Computed values

Task: estimate the hybrid DFT (HSE06) result for Ba_Ge in alpha-germanium telluride in R3m, rhombohedral (μ_i = μ_i(pure element) for every species) (remark: not checked against measurements).
Answer: energy of defect formation with the Fermi level at the gap centre -2.65 eV, q minimizing the formation energy E_f(q) at E_F = E_g/2 above the VBM 0.00 e and ΔE_f(q = 0) with the Fermi energy at the VBM -2.65 eV

Q: What does r²SCAN+rVV10 give for the fluorinated (0001) surface of wurtzite ZnO (initial bridging F coverage 5.6 nm⁻²) at an adsorbed HF coverage of 5.5 nm⁻² (A = 1.08 nm² per surface cell) (remark: a rebuilt layer, which a real surface needn't reach; the polar slab has an unscreened field)?
A: The mean net atomic charge (Bader) of added H with 1 O neighbours is 0.57 e and the mean H-O bond distance for added H coordinated to 1 O is 0.963 angstrom.

Task: estimate the DD-r²SCAN result for Li_Ga in gallium nitride (GaN) (lowest-energy structure taken separately for each charge) (remark: not checked against measurements).
Answer: (-/2-) defect level above the top of the valence band 1.46 eV, linear pressure coefficient of ε(-1/-2) − E_VBM -5 meV/GPa and pressure derivative of the (-1/-2) level depth below the conduction-band minimum 42 meV/GPa

Task: estimate the DFT (LDA) result for tetragonal (P42/nmc) HfO2 with Nb on 3.12% of the cation sites and N on 1.56% of the anion sites (stress-free, one quasi-random Hf31NbO63N cell) (remark: not checked against measurements).
Answer: calculated energy gap (counting any defect levels) 3.47 eV

Q: What does DFT (r2SCAN) give for a Si vacancy near the interface of coherently strained Si0.5Ge0.5 on a Si(001) substrate (3.4 Å into the Si from interface 1, at a site bonded to 4 Si, Fermi level at the VBM of Si0.5Ge0.5, against Si) (remark: one site in one model; the defect moves or rebonds away from this site; not checked against measurements)?
A: The ΔH_f (q = -1) is 3.99 eV.

Task: estimate the DD-RSH-CAM result for Ta_Sr in cubic STO in Pm-3m, cubic (remark: spin-orbit coupling matters here, and is left out; less sure for a partly filled d or f shell).
Answer: (3+/2+) defect level above the top of the valence band 3.80 eV and (3+/2+) defect level below the bottom of the conduction band 0.47 eV

Q: What does LAK on r²SCAN geometries give for a Ga atom (bonded to 4 O; 3.22 Å from the defect) at interstitial H (charge -1; as H on metal; nearest metals Ga at 1.7 Å, In at 2.0 Å, Ga at 3.1 Å, Ga at 3.2 Å and Ga at 3.2 Å) in amorphous In-Ga-O with In:Ga = 1:5 (remark: such values missed their lab check; a learned potential made the glass; usually not the lowest form at this charge; includes a lasting rearrangement of the glass)?
A: The ⁷¹Ga C_Q is 14.7 MHz.

Task: estimate the PBE0-D3(BJ)/SMD//B3LYP-D4 result for aqueous H2O2 oxidation of the Ge–H bond in the SiGe model cluster GeH(SiH3)2–H (microsolvated by 3 additional waters, 1 mol/L etchant, concerted oxidation) (remark: this method missed its lab check; the change with temperature is unreliable; B3LYP-D4 and ωB97M-V disagree, so the saddle may be misplaced; ωB97M-V's barriers for Ge and SiGe are far above those from measured etch rates).
Answer: log10 of the reaction rate per bond in 1/s from the Eyring equation at 80 °C with 1 M etchant -7.2

Q: What does non-spin-polarized r²SCAN+rVV10//rev-vdW-DF2 in VASP give for CNH* dissociation into NH* and C* on Ru(10-11) (remark: the same calculation in rev-vdW-DF2 missed its lab check; these minima needn't be the lowest)?
A: The forward energy barrier measured from the nearest reactant-side minimum along the reaction path is 0.634 eV and the reverse activation energy relative to the adjacent product-side local minimum is 1.016 eV.

Q: What does B2GP-PLYP-D3(BJ)//ωB97X-D3(BJ) give for the gas-phase dissociative ionization e⁻ + InMe(dmae) → InMe⁺ + dmae + 2 e⁻ (dmae: 2-dimethylaminoethoxo) (remark: not checked against measurements)?
A: The 0 K thermochemical limit for the reaction is 9.83 eV.

Q: What does CCSD(T)//PBE0-D3(BJ) give for the gas-phase reaction AlMe3(CO) → AlMe3 + CO?
A: The bond strength as the dissociation enthalpy at T = 298 K is 26.6 kJ mol⁻¹.

Task: estimate the RPBE//rev-vdW-DF2 result for the decomposition of surface-bound CH3CCH to surface-bound CH2CCH and hydrogen adatom on Mo(321) (remark: not checked against measurements).
Answer: reaction energy relative to isolated adsorbed species, without coadsorbate interactions 0.03 eV

Task: estimate the optB86b-vdW on r²SCAN geometries result for Nb diffusing interstitially in titanium disilicide (TiSi2) in Fddd, orthorhombic (a is the shortest and c the longest lattice vector) (remark: not checked against measurements; a lower, disordered structure isn't counted).
Answer: diffusion barrier along [101] 1.53 eV, E_m (3D) 1.63 eV, highest saddle-point energy along the Nb diffusion path relative to bulk Nb 4.13 eV, ΔE (true interstitial − most stable form, on a host atom's site) 0.29 eV and migration barrier for purely interstitial diffusion, without occupying a host lattice site 1.33 eV

Task: estimate the r²SCAN on r²SCAN+rVV10 geometries result for an isolated slab with 4 metal-atom layers built from bulk P21/c HfO2 in the (001) orientation (2 O replaced by 2 F apiece on each surface per 26 Å² cell) (remark: not checked against measurements).
Answer: surface energy (mean of both faces, relative to the crystal and free HF and H2O at 0 K) -1.09 J/m², relative energy (references: monoclinic P21/c bulk, free HF and free H2O, 0 K) -449.6 meV per cation, substitution energy per O replaced with 2 F, relative to the clean slab, with HF as reactant and H2O as by-product (negative if exothermic) -2.332 eV and abs(E_vac(top face) − E_vac(bottom face)) 0.00 eV

Task: estimate the ωB97M-V//ωB97X-D3(BJ) result for the dissociation of gas-phase WS3⁺ into WS2⁺ and S (remark: not checked against measurements).
Answer: fragmentation energy at 0 K 3.92 eV

Task: estimate the B2GP-PLYP-D3(BJ)//ωB97X-D3(BJ) result for the gas-phase ion-pair formation e⁻ + SrCp → Sr⁺ + Cp⁻ + e⁻ (remark: not checked against measurements).
Answer: 0 K thermochemical limit for the reaction 6.87 eV

Task: estimate the HSE06 on r²SCAN geometries result for an O atom (bonded to 2 In and 1 Ga; 3.53 Å from the defect) at an O vacancy (charge 0; the missing O was bonded to 2 In and 1 Zn; nearest metals In at 1.7 Å, In at 2.0 Å, Zn at 2.6 Å, Ga at 3.4 Å and Ga at 3.7 Å) in non-crystalline InGaZnO4 (remark: such values missed their lab check; a learned potential made the glass).
Answer: ¹⁷O QCC (C_Q) 5.77 MHz

Q: What does DFT (r2SCAN) give for silicon carbide (SiC) in F-43m, cubic (pure shear stress on the (111) plane in the [-1-12] direction)?
A: The stiffness of the softest long-wavelength acoustic mode at a shear strain of 28% is -0.9 GPa.

Task: estimate the vdW-DF2 result for W(CO)6 on O-capped TiN(111), one full O layer on the next layer's N sites (adsorbed as the whole molecule, 1.08 per square nanometre) (remark: not checked against measurements; an idealized termination).
Answer: adsorption energy, defined as E(adsorbate/surface) − E(surface) − E(free adsorbate) -0.42 eV

Task: estimate the LDA + Landauer transport result for Mn substituting for Si at the (110) twin boundary in MnP-type NiSi (1.47 solute atoms per nm²) (remark: the same calculation in r2SCAN missed its lab check on pure metals' clean boundaries; what a magnetic solute adds depends strongly on the functional; may not be converged).
Answer: AR_↑ 2.55 fΩ m² and spin-down specific resistance 2.69 fΩ m²

Q: What does RPBE-D3//r²SCAN+rVV10 give for Si2Cl6 adsorbed on the clean, buckled-dimer Si(100)-p(2×2) surface (adsorbed as the whole molecule, 0.85 per square nanometre) (remark: the same calculation in r2SCAN+rVV10 missed its lab check; at best metastable, as a reacted form is lower in r2SCAN+rVV10)?
A: The adsorption energy, defined as E(adsorbate/surface) − E(surface) − E(free adsorbate) is -0.88 eV.

Q: What does transition-state theory on rev-vdW-DF2//r²SCAN+rVV10 (no better than guessing on published processes) give for the initial uptake of HfCl4 after the inhibitor pyridine (100 Pa; a layer with a one-molecule gap in each cell wherever it stays) on bare Cu(111) vs. β-Si3N4(0001), σ(OH) = 6.0 nm⁻², σ(NH) = 6.0 nm⁻² (P_prec = 10 Pa) (remark: this method missed its lab check on sticking probabilities; first steps on ideal surfaces, not a film's selectivity; the limits are for a further step that takes 1 s or no time; the slab has a lower form; this approach missed its lab check on selectivity; uptake on Cu(111) is rough; uptake on hydroxylated Si3N4 may be too low)?
A: The lower end of the estimated range of log10 of the Cu(111) versus hydroxylated Si3N4 uptake-rate ratio at 150 °C is -8.8, the lower end of the estimated range of log10 of the Cu(111) versus hydroxylated Si3N4 uptake-rate ratio at 250 °C is -1.8, the lower end of the estimated range of log10 of the Cu(111) versus hydroxylated Si3N4 uptake-rate ratio at 350 °C is -3.3, the upper limit of log10 of the uptake rate on Cu(111) over that on hydroxylated Si3N4 at 150 °C is 9.2, the upper limit of log10 of the uptake rate on Cu(111) over that on hydroxylated Si3N4 at 250 °C is 8.4 and the upper limit of log10 of the uptake rate on Cu(111) over that on hydroxylated Si3N4 at 350 °C is 7.7.

Q: What does r²SCAN-D4//ωB97X-D3(BJ) give for the gas-phase dissociative ionization e⁻ + SiF3(OEt) → SiF3⁺ + OEt + 2 e⁻ (remark: not checked against measurements; a structure keeps a stray imaginary mode)?
A: The 0 K thermochemical limit for the reaction is 14.29 eV.

Q: What does RPBE//PBE0-D3(BJ) give for the gas-phase reaction Ti(CH3CH(CH3)O)4 → Ti(CH3CH(CH3)O)3(CH3) + CH3CHO (remark: not checked against measurements)?
A: The molar reaction enthalpy at 298 K is 136.2 kJ mol⁻¹.

Task: estimate the r²SCAN+rVV10 result for the reaction N-H* + Hf(NMe2)4 → N-Hf(NMe2)3* + HNMe2 (first ligand exchange) on amorphous Si3N4 with 4.3 NH2 and 4.3 NH per nm² (lateral cell area of 1.16 nm²) (remark: one patch of a glass that a learned potential made).
Answer: transition-state interatomic distance of the H–N bond made in the reaction 1.33 angstrom, transition-state interatomic distance of the Hf–N bond made in the reaction 2.37 angstrom, TS bond length of the N–H bond that is cleaved 1.27 angstrom, TS bond length of the Hf–N bond that is cleaved 2.23 angstrom and lower bound on the imaginary frequency of the transition state 1086 1/cm

Task: estimate the PBEsol + Kubo-Greenwood result for amorphous Rh65C35 (melt-quenched, atoms at rest) (remark: the same calculation in r2SCAN missed its lab check on glasses; some light atoms bonded to each other; a learned potential made the glass).
Answer: ρ_0 137 μΩ cm

Task: estimate the r²SCAN+rVV10 result for wurtzite AlN co-doped with 25% Mg and 25% Hf on the cation sublattice, with the dopants restricted to every other basal plane (Al24Mg12Hf12N48 cell at its equilibrium lattice parameters).
Answer: low-frequency dielectric constant for E ⊥ c, clamped cell 9.69 and c-axis static dielectric constant, strain-clamped 11.69

Q: What does transition-state theory on optB88-vdW//r²SCAN+rVV10 give for the reaction WCl4* + H2 → WHCl3* + HCl on amorphous Al2O3 with 7.2 OH per nm², carrying the product of O-H* + WCl5 → O-WCl4* + HCl (1.11 nm² cell, gas at 10 Pa) (remark: not checked against measurements; one patch of a glass that a learned potential made; the precursor's own reaction is doubtful; the slab has a lower form)?
A: The E_a(from adsorbed state, 250 °C) in the Arrhenius rate law is 0.94 eV, the log10 of the first-order rate constant for reaction of the adsorbed species, in s⁻¹, at 250 °C is 2.6, the base-10 logarithm of the reverse rate coefficient in s⁻¹ at 250 °C is 7.9, the Arrhenius activation energy for desorption of the gaseous product at 250 °C is 0.46 eV, the log10 of the desorption rate constant of the gaseous product in s⁻¹ at 250 °C is 10.8 and the log10 of the reaction probability at 250 °C is -12.8.

Q: What does DFT (r2SCAN) give for the Σ13 (320)[001] symmetric tilt grain boundary in diamond-cubic C (remark: not checked against measurements)?
A: The γ_GB is 3.845 J/m² and the interfacial excess volume per unit area is 0.07 angstrom.

Q: What does HSE06 ΔSCF on r²SCAN+rVV10 geometries give for an F atom (bonded to 2 Mg of the surface) of reacted F2 (split into 2 × F (on Mg)) on clean MgO(100) (θ = 0.71 nm⁻²) (remark: its lab check passed, but had no case like this; other products may be lower)?
A: The F 1s BE (vs. E_vac of the adsorbate-free surface, one-point calibration to experiment) is 687.75 eV.

Q: What does r²SCAN+rVV10//rev-vdW-DF2 give for the reaction Mo(PF3)2* → Mo(PF3)* + PF3* on Si-terminated Mo3Si(110) (remark: the same calculation in rev-vdW-DF2 missed its lab check)?
A: The E_a from the adsorbed reactant is 1.36 eV.

Task: estimate the DFT (r2SCAN) result for Ta substituting for Ru at the Σ3 (112)[1-10] symmetric tilt grain boundary in CsCl-type RuAl (2.29 at/nm² of solute) (remark: the solute changed the boundary's structure).
Answer: shortest Ta-Ru contact 2.47 angstrom, shortest Ta-Al contact 2.70 angstrom, Bader partial charge on the Ta solute 0.90 e and solute-induced expansion normal to the boundary (relative to the clean boundary) 0.06 angstrom